Calculated properties

Within PBEsol, iron carbide (Fe4C) (space group Pm-3m) (on the lattice of Fe4N) is found to have a theoretical bandgap energy of 0.00 eV.